Ba2Mg14Pt8Cu21 [P-3m1] was studied in DFT-r2SCAN, where its surface energy of the most stable facet and termination equals 0.14 J m⁻² and its Φ (lowest-energy face, lowest-energy termination) equals 1.87 eV.